DFT results

Q: What does r2SCAN+SOC give for p-type conduction in cesium copper bromide CsCu₂Br₃ (Cmcm)?
A: The Seebeck coefficient (1e+18 cm⁻³ doping, 900 K) is 745 μV/K, the Seebeck coefficient (1e+19 cm⁻³ doping, 900 K) is 547 μV/K, the Seebeck coefficient (1e+20 cm⁻³ doping, 900 K) is 349 μV/K and the Seebeck coefficient (1e+21 cm⁻³ doping, 900 K) is 156 μV/K.

Q: What does HSE give for n-type carriers in lithium terbium germanide LiTbGe (P-62m)?
A: The Seebeck coefficient (1e+18 cm⁻³ doping, 900 K) is -29 μV/K, the Seebeck coefficient (1e+19 cm⁻³ doping, 900 K) is -32 μV/K, the Seebeck coefficient (1e+20 cm⁻³ doping, 900 K) is -57 μV/K and the Seebeck coefficient (1e+21 cm⁻³ doping, 900 K) is -34 μV/K.

Q: What does r2SCAN+SOC give for n-type carriers in BaSrMgWO₆ (F-43m)?
A: The Seebeck coefficient (1e+18 cm⁻³ doping, 900 K) is -795 μV/K, the Seebeck coefficient (1e+19 cm⁻³ doping, 900 K) is -597 μV/K, the Seebeck coefficient (1e+20 cm⁻³ doping, 900 K) is -399 μV/K and the Seebeck coefficient (1e+21 cm⁻³ doping, 900 K) is -204 μV/K.

Q: What does HSE06+SOC give for n-type carriers in calcium squarate (CaC₄O₄) (I4₁/amd)?
A: The Seebeck coefficient (1e+18 cm⁻³ doping, 900 K) is -792 μV/K, the Seebeck coefficient (1e+19 cm⁻³ doping, 900 K) is -593 μV/K, the Seebeck coefficient (1e+20 cm⁻³ doping, 900 K) is -395 μV/K and the Seebeck coefficient (1e+21 cm⁻³ doping, 900 K) is -200 μV/K.